Within HSE06 + transition-state theory with a kT/h prefactor, a Si dangling bond (backed by two Si and one Ge, a model of the Pb1 centre) near the interface of SiO2 on Si0.75Ge0.25(001) strained to Si (1.0 Å into the Si0.75Ge0.25 from interface 1, total charge 0, reaction: Si-H + H′2 → Si-H′ + HH′) (remark: one path at one site in one model; this method missed its lab check) is found to have a log10 of the zero-point-corrected forward rate per second (at 125 °C) of -19.6, a log10 of the zero-point-corrected forward rate per second (at 400 °C) of -6.1, a log10 of the zero-point-corrected reverse rate per second (at 125 °C) of -22.1 and a log10 of the zero-point-corrected reverse rate per second (at 400 °C) of -7.5.
Within HISS + transition-state theory with a kT/h prefactor, a near-interface Si dangling bond with two C and one N back-bonds at nitrided SiO2 on 4H-SiC(11-20) (0.6 Å into the 4H-SiC from interface 2, total charge 0, reaction: Si• + NH3 → Si-NH2 + H) (remark: one path at one site in one model; the bonds that change differ from those named; an end point may not be fully relaxed; not checked against measurements) is found to have a log10 of the zero-point-corrected forward rate per second (at 125 °C) of -7.5, a log10 of the zero-point-corrected forward rate per second (at 400 °C) of 1.0, a log10 of the zero-point-corrected reverse rate per second (at 125 °C) of 2.1 and a log10 of the zero-point-corrected reverse rate per second (at 400 °C) of 6.8.
vacant O site near the boundary between non-crystalline SiO2 and non-crystalline InGaZnO4 (1.2 Å into the amorphous InGaZnO4 from interface 2, total charge +1, reaction: H in the O vacancy → the vacancy + H on a nearby anion) was studied in HISS + transition-state theory with a kT/h prefactor (remark: one path at one site in one model; not checked against measurements), where its log10 of the zero-point-corrected forward rate per second (at 125 °C) equals 0.3 and its log10 of the zero-point-corrected forward rate per second (at 400 °C) equals 5.7.